DFT results

Q: What does r2SCAN+rVV10 give for a Zn(0001) coating on RuO<sub>2</sub>(100)?
A: The interfacial spacing d is 1.24 Å.

Q: What does r2SCAN+rVV10 give for an In(101) coating on polar orthorhombic hafnia-structured ZrO<sub>2</sub>(210)?
A: The interfacial spacing d is 2.03 Å.

Task: estimate the r2SCAN+rVV10 result for Ru(0001) on Bi2O3(010) (bismite structure).
Answer: interfacial spacing d 1.45 Å

Task: estimate the r2SCAN+rVV10 result for Au(111) on C(111) (diamond structure).
Answer: interfacial spacing d 2.37 Å

Task: estimate the r2SCAN+rVV10 result for a Sc(0001) coating on LiNbO<sub>3</sub>(11−20).
Answer: interfacial spacing d 0.75 Å

Task: estimate the r2SCAN+rVV10 result for a Ni(111) coating on CaF<sub>2</sub>(111).
Answer: interfacial spacing d 2.24 Å

Task: estimate the r2SCAN+rVV10 result for a Ta(110) coating on LaOBr(001).
Answer: interfacial spacing d 2.30 Å

Task: estimate the r2SCAN+rVV10 result for a Cr(110) coating on LaAlO<sub>3</sub>(10−14).
Answer: interfacial spacing d 1.48 Å

Task: estimate the r2SCAN+rVV10 result for Pd(111) on Li2CO3(001) (zabuyelite structure).
Answer: interfacial spacing d 2.60 Å

Q: What does r2SCAN+rVV10 give for an In(101) coating on VC(110)?
A: The interfacial spacing d is 2.03 Å.

Q: What does r2SCAN+rVV10 give for a Pb(111) coating on CaO(110)?
A: The interfacial spacing d is 2.69 Å.

Q: What does r2SCAN+rVV10 give for TiN(001) on ZnF2(110) (rutile structure)?
A: The interfacial spacing d is 2.07 Å.

Q: What does r2SCAN+rVV10 give for a CuZn(110) coating on BeAl<sub>2</sub>O<sub>4</sub>(100)?
A: The interfacial spacing d is 1.84 Å.

Q: What does r2SCAN+rVV10 give for a Pd(001) coating on baddeleyite-structured ZrO<sub>2</sub>(001)?
A: The interfacial spacing d is 1.58 Å.

Q: What does r2SCAN+rVV10 give for Li(110) on AlF3(11−20) (rhombohedral trifluoride structure)?
A: The interfacial spacing d is 0.86 Å.

Task: estimate the r2SCAN+rVV10 result for a Pt(111) coating on LaAlO<sub>3</sub>(10−10).
Answer: interfacial spacing d 1.90 Å

Q: What does r2SCAN+rVV10 give for a Rh(111) coating on TiSi(110)?
A: The interfacial spacing d is 1.50 Å.

Task: estimate the r2SCAN+rVV10 result for a Pb(111) coating on LaAlO<sub>3</sub>(11−20).
Answer: interfacial spacing d 2.51 Å

Task: estimate the r2SCAN+rVV10 result for a CuZn(110) coating on CuAlO<sub>2</sub>(01−12).
Answer: interfacial spacing d 1.82 Å

Q: What does r2SCAN+rVV10 give for a K(110) coating on YF<sub>3</sub>(111)?
A: The interfacial spacing d is 1.71 Å.

Task: estimate the r2SCAN+rVV10 result for a Ca(111) coating on β-gallia-structured Al<sub>2</sub>O<sub>3</sub>(100).
Answer: interfacial spacing d 2.46 Å

Task: estimate the r2SCAN+rVV10 result for Al3Sc(111) on YF3(001) (β-YF3 structure).
Answer: interfacial spacing d 2.16 Å

Task: estimate the r2SCAN+rVV10 result for a Cd(0001) coating on TiO2-terminated BaTiO<sub>3</sub>(001).
Answer: interfacial spacing d 2.58 Å

Q: What does r2SCAN+rVV10 give for Cd(0001) on ZrO2(001) (tetragonal zirconia structure)?
A: The interfacial spacing d is 2.68 Å.

Q: What does r2SCAN+rVV10 give for Sb(0001) on Pt2Si(101) (ThH2 structure)?
A: The interfacial spacing d is 2.25 Å.

Task: estimate the r2SCAN+rVV10 result for a Cu(111) coating on Ca-terminated CaZrO<sub>3</sub>(010).
Answer: interfacial spacing d 2.32 Å

Task: estimate the r2SCAN+rVV10 result for a Ce(111) coating on C54-structured TiSi<sub>2</sub>(111).
Answer: interfacial spacing d 1.75 Å

Q: What does r2SCAN+rVV10 give for an Au(001) coating on polar orthorhombic hafnia-structured HfO<sub>2</sub>(110)?
A: The interfacial spacing d is 2.30 Å.

Q: What does r2SCAN+rVV10 give for a Bi(0001) coating on rutile-structured TiO<sub>2</sub>(101)?
A: The interfacial spacing d is 2.56 Å.

Task: estimate the r2SCAN+rVV10 result for a Cr(110) coating on baddeleyite-structured ZrO<sub>2</sub>(001).
Answer: interfacial spacing d 1.48 Å

Task: estimate the r2SCAN+rVV10 result for Cu(111) on Al-ended Ti2AlC(0001) (211 MAX structure).
Answer: interfacial spacing d 2.08 Å

Task: estimate the r2SCAN+rVV10 result for an Ag(001) coating on YF<sub>3</sub>(001).
Answer: interfacial spacing d 2.28 Å